Simulation summary

## Bi2Te3-type indium sesquitelluride, antimony substitutional on tellurium (6-fold site), 1 out of 21
SG4 results
remark: doubtful: it includes the strain energy of another functional's geometry
ΔE_sub: 0.62 eV

## silicon ditelluride (C2/c), boron substitutional on silicon, 1 out of 12
rVV10 results
ΔE_sub: 1.39 eV